formula	symmetry	functional	energy of formation [eV per atom]
Ni$_4$CuAl$_5$	P4/mmm	DFT (r2SCAN)	-0.60
Hf$_4$Zr$_3$ScAl$_{12}$	P1	DFT (r2SCAN)	-0.51